Calculated properties

- fluorine (q = -1) diffusing along Si³⁺–O–Si⁴⁺ bridge 22 (bond angle 141°) in SiO2/Si(111) interface model A at a strain of -2.4%: DFT-HSE06 ΔEf referenced to the atom in the Si crystal and the host at the same charge q -3.04 eV, E_final − E_initial for the jump 0.790 eV, Em 2.66 eV
- Ga hopping along Si²⁺-CH2(for O)-Si²⁺ at a thick Si(001)/SiO2 interface, model F (across 12: Si-O-Si 141°) at -0.1% strain with charge +1: r2SCAN (VASP, on a learned potential's structure, mesh: 2) ΔEf referenced to the atom in the Si crystal and the host at the same charge q 2.75 eV
- H migration along the Si⁰-Si¹⁺-O path at a thick Si(001)/SiO2 interface in the +1 charge state (model H, entry 29, Si-Si bond length 2.36 Å, Si-O-Si bond angle 145°): r2SCAN (VASP, on a learned potential's structure, repeats: 2x2x1) ΔEf referenced to the atom in the Si crystal and the host at the same charge q -1.21 eV
- boron migrating along Si⁰-Si¹⁺-O at the interface between (110)-oriented silicon and SiO2 (structure E with a charge of +1, entry no. 47, 2.34 Å Si-Si bond, 145° Si-O-Si angle): r2SCAN (VASP, relaxed, force limit: 0.015, mesh: 3) ΔEf referenced to the atom in the Si crystal and the host at the same charge q 2.29 eV
- gallium migrating along Si⁰-Si¹⁺-O at the interface between (110)-oriented silicon and SiO2 (structure E with a charge of +1, entry no. 12, 2.35 Å Si-Si bond, 127° Si-O-Si angle): HSE06 (VASP, on a learned potential's structure, mesh: 2) ΔEf referenced to the atom in the Si crystal and the host at the same charge q 1.32 eV